DFT results

crystal	space group	method	shear modulus (Hill average) [GPa]	Young's modulus (Hill average) [GPa]	elastic constant C11 [GPa]	elastic constant C12 [GPa]	elastic constant C13 [GPa]
KAsSeO6	P312	PBEsol	36.51	92.95	218.7	86.57	19.88